First-principles data

## initially clean Ag(100) after adsorption of 12.0 O atoms per nm², 1.33 nm² cell
r2SCAN+rVV10 results
remark: a rebuilt layer, which a real surface needn't reach
mean net atomic charge (Bader) before modification, surface Ag that gains 2 added O neighbours: 0.00 e
q_Ag from Bader analysis, averaged over surface Ag with 2 bonded added O, after modification: 0.44 e
starting mean length of the surviving Ag–Ag back bonds at surface Ag to which 2 added O will be bonded: 2.875 Å
mean Ag–Ag back-bond length after modification, intact back bonds of surface Ag bonded to 2 added O: 3.034 Å